{"formula": "intermetallic W3Sn", "sg": "Pm-3n, cubic", "xc": "DFT (PBEsol)", "volume [Å³/atom]": 16.5}
{"formula": "intermetallic Ti6MoFe", "sg": "I4/mmm, tetragonal", "case": "under uniaxial strain of +1.5% in the [001] direction", "xc": "EAM (force field)", "volume [Å³/atom]": 16.5}
{"formula": "AgSc2CSn", "sg": "P4/mmm, tetragonal", "xc": "WC", "volume [Å³/atom]": 17.5}
{"formula": "Rb2Si2Se5", "sg": "C2/c", "case": "-2.4% biaxial strain in the (001) plane", "xc": "DFT (r2SCAN)", "volume [Å³/atom]": 31.9}
{"formula": "calcium iridium indium germanide Ca2Ir4InGe3", "sg": "P-4m2, tetragonal", "case": "under uniaxial strain of -3.6% in the [001] direction", "xc": "hybrid DFT (HSE06)", "volume [Å³/atom]": 18.5}
{"formula": "intermetallic Pd2CuGa", "sg": "P4/mmm, tetragonal", "case": "biaxial ε∥ = -0.8%, (001) plane", "xc": "DFT (r2SCAN)", "volume [Å³/atom]": 13.7}
{"formula": "PtPd3P", "sg": "C2/m", "case": "-1% biaxial strain in the (001) plane", "xc": "DFT (PBEsol)", "volume [Å³/atom]": 14.7}
{"formula": "Ti2AlC MAX phase", "case": "biaxial ε∥ = +4.5%, (10-10) plane", "xc": "DFT (PBEsol)", "volume [Å³/atom]": 14.6}
{"formula": "intermetallic Au4Ga", "sg": "I-42m, tetragonal", "xc": "DFT (PBEsol)", "volume [Å³/atom]": 18.3}
{"formula": "intermetallic NbMo2Pt2Ga6", "sg": "Cm, monoclinic", "xc": "hybrid DFT (HSE06)", "volume [Å³/atom]": 15.5}
{"formula": "Li3PSe4", "sg": "I-42m, tetragonal", "xc": "DFT-LDA", "volume [Å³/atom]": 21.6}
{"formula": "AsSeCl", "sg": "P21/m", "xc": "r2SCAN+D3(BJ)", "volume [Å³/atom]": 24.5}